Within r²SCAN with HSE06 band edges, W in an interstitial position (W(i)) in C-type lanthanum oxide (remark: a lower state may be missing; an unsure finite-size correction; a charge may not be stable; such peaks were too low in GaN) is found to have an Eem (radiative e⁻ capture, initial charge +4) of 1.45 eV.

Within r²SCAN with HSE06 band edges, Co in an interstitial position (Co(i)) in ordered ZnSe0.25S0.75 (P-43m) (an ordered alloy) (remark: a lower state may be missing; such peaks were too low in GaN) is found to have an Eem (radiative e⁻ capture, initial charge +2) of 1.78 eV.

Within r²SCAN+rVV10 with HSE06 band edges, B incorporated on the Se sublattice (B(Se)) in orthorhombic antimony selenide (Pnma) (on the 4c site with 5 Sb neighbours at a mean 3.00 Å) (remark: such peaks were too low in GaN) is found to have a peak photon energy emitted if hole capture by the -1 charge state is radiative of 0.36 eV.

Within r²SCAN with HSE06 band edges, vanadium incorporated on the Ga sublattice in α-gallium oxide (remark: such peaks were too low in GaN; this method missed its lab check on levels) is found to have an Eem (radiative e⁻ capture, initial charge +2) of 1.34 eV.

Bi on Se's site in MgZnSe2 (P-4m2) (an ordered alloy) was studied in r²SCAN+rVV10 with HSE06 band edges (remark: such peaks were too low in GaN; this method missed its lab check on levels), where its peak photon energy emitted if hole capture by the -1 charge state is radiative equals 1.39 eV.

Mn incorporated on the Ga sublattice (Mn(Ga)) in ordered Ga0.25Al0.75P (P-43m) (an ordered alloy) was studied in r²SCAN with HSE06 band edges (remark: such peaks were too low in GaN; this method missed its lab check on levels), where its Eem (radiative e⁻ capture, initial charge 0) equals 1.30 eV.

Within r²SCAN with HSE06 band edges + a polaron self-interaction correction, La incorporated on the Zr sublattice (La(Zr)) in ZrSiO4 (zirconium silicate) (I4_1/amd) (remark: such peaks were too low in GaN; this method missed its lab check on levels) is found to have an Eem (radiative e⁻ capture, initial charge 0) of 4.59 eV.

Within r²SCAN+rVV10 with HSE06 band edges, interstitial Ta in rhombohedral Bi2Te3 (R-3m) (remark: a lower state may be missing; a charge may not be stable; such peaks were too low in GaN; this method missed its lab check on levels) is found to have an Eem (radiative e⁻ capture, initial charge +4) of 0.49 eV.

Within r²SCAN with HSE06 band edges, Rh on Al's site in YAG (Y3Al5O12) (Ia-3d) (on the 16a site with 6 O neighbours at a mean 1.92 Å) (remark: such peaks were too low in GaN) is found to have an Eem (radiative e⁻ capture, initial charge +1) of 3.33 eV.

Within r²SCAN+rVV10 with HSE06 band edges, H in an interstitial position (H(i)) in hexagonal molybdenum ditelluride (remark: such peaks were too low in GaN) is found to have a peak photon energy emitted if hole capture by the 0 charge state is radiative of 0.68 eV.

Zr incorporated on the Si sublattice (Zr(Si)) in Si2CN4 (silicon carbodiimide nitride) (Aea2) was studied in r²SCAN with HSE06 band edges (remark: may be too deep; the carriers may be the host's own; a charge may not be stable; such peaks were too low in GaN), where its peak photon energy emitted if hole capture by the -2 charge state is radiative equals 3.03 eV.

Pt on Ge's site in Ge4Se3S (P-1) (an ordered alloy, on the 2i site with 1 S + 2 Se neighbours at a mean 2.53 Å) was studied in r²SCAN+rVV10 with HSE06 band edges (remark: such peaks were too low in GaN), where its peak photon energy emitted if hole capture by the -1 charge state is radiative equals 0.37 eV.

K incorporated on the Hf sublattice (K(Hf)) in ordered Hf0.5Zr0.5O2 (P-1) (an ordered alloy) was studied in r²SCAN with HSE06 band edges + a polaron self-interaction correction (remark: a charge may not be stable; such peaks were too low in GaN), where its Eem (radiative e⁻ capture, initial charge -2) equals 2.25 eV.

Within r²SCAN+rVV10 with HSE06 band edges, Ta in an interstitial position (Ta(i)) in Bi3SbTe6 (R-3m) (an ordered alloy) (remark: a charge may not be stable; a lower state may be missing; such peaks were too low in GaN; this method missed its lab check on levels) is found to have a peak photon energy emitted if hole capture by the +2 charge state is radiative of 0.28 eV.

Within r²SCAN+rVV10 with HSE06 band edges, Ti in an interstitial position (Ti(i)) in stibnite antimony trisulfide (remark: a lower state may be missing; such peaks were too low in GaN) is found to have a peak photon energy emitted if hole capture by the +3 charge state is radiative of 0.60 eV.

Within r²SCAN with HSE06 band edges, Cr incorporated on the Al sublattice (Cr(Al)) in Al7BN8 (Cm) (an ordered alloy, on the 4b site with 4 N neighbours at a mean 1.90 Å) (remark: such peaks were too low in GaN; this method missed its lab check on levels) is found to have a peak photon energy emitted if hole capture by the 0 charge state is radiative of 1.72 eV.

W on In's site in InAl3P4 (P-43m) (an ordered alloy) was studied in r²SCAN with HSE06 band edges (remark: such peaks were too low in GaN), where its peak photon energy emitted if hole capture by the 0 charge state is radiative equals 1.53 eV.

Rh incorporated on the B sublattice (Rh(B)) in zinc-blende boron phosphide was studied in r²SCAN with HSE06 band edges (remark: not converged with the cell's size; such peaks were too low in GaN), where its peak photon energy emitted if hole capture by the 0 charge state is radiative equals 0.66 eV.

Within r²SCAN with HSE06 band edges, Ru on In's site in InAlP2 (P-4m2) (remark: such peaks were too low in GaN) is found to have an Eem (radiative e⁻ capture, initial charge +1) of 1.10 eV.

Within r²SCAN+rVV10 with HSE06 band edges, Sb on Te's site in Mg3CdTe4 (P-43m) (an ordered alloy) (remark: such peaks were too low in GaN; this method missed its lab check on levels) is found to have an Eem (radiative e⁻ capture, initial charge 0) of 1.39 eV.

Fe on Li's site in ferroelectric LiTaO3 (R3c) was studied in r²SCAN with HSE06 band edges (remark: such peaks were too low in GaN; this method missed its lab check on levels), where its peak photon energy emitted if hole capture by the +1 charge state is radiative equals 2.37 eV.

Within r²SCAN with HSE06 band edges, Re on Zn's site in MgZnO2 (Pmc21) (an ordered alloy) (remark: an unsure finite-size correction; such peaks were too low in GaN) is found to have a peak photon energy emitted if hole capture by the +2 charge state is radiative of 1.17 eV.

Within r²SCAN with HSE06 band edges, Au incorporated on the Nb sublattice (Au(Nb)) in trigonal lithium niobate (remark: such peaks were too low in GaN) is found to have a peak photon energy emitted if hole capture by the -2 charge state is radiative of 1.75 eV.

Within r²SCAN+rVV10 with HSE06 band edges, Ag in an interstitial position (Ag(i)) in alpha-germanium selenide (Pnma) (remark: a lower state may be missing; such peaks were too low in GaN) is found to have a peak photon energy emitted if hole capture by the -1 charge state is radiative of 0.54 eV.

Pd in an interstitial position (Pd(i)) in zinc-blende ZnS (F-43m) was studied in r²SCAN with HSE06 band edges (remark: a lower state may be missing; such peaks were too low in GaN), where its Eem (radiative e⁻ capture, initial charge +1) equals 1.61 eV.

Se incorporated on the O sublattice (Se(O)) in anatase titanium dioxide was studied in r²SCAN with HSE06 band edges (remark: such peaks were too low in GaN), where its Eem (radiative e⁻ capture, initial charge +5) equals 0.78 eV.

Within r²SCAN with HSE06 band edges, Nb incorporated on the Al sublattice (Nb(Al)) in ordered AlSb0.125As0.875 (F-43m) (an ordered alloy, on the 16e site with 4 As neighbours at a mean 2.48 Å) (remark: such peaks were too low in GaN) is found to have an Eem (radiative e⁻ capture, initial charge +1) of 1.04 eV.

Au incorporated on the As sublattice (Au(As)) in As2Se3 (arsenic triselenide) (C2/m) (on the 4i site with 3 Se neighbours at a mean 2.47 Å) was studied in r²SCAN+rVV10 with HSE06 band edges (remark: a lower state may be missing; such peaks were too low in GaN; this method missed its lab check on levels), where its Eem (radiative e⁻ capture, initial charge 0) equals 0.39 eV.